Computed values

HSE06 run on Sn4AuRb3 (space group Pmmn), (100) facet, t_film = 7.1 Å finished: surface energy = 0.2 J m⁻²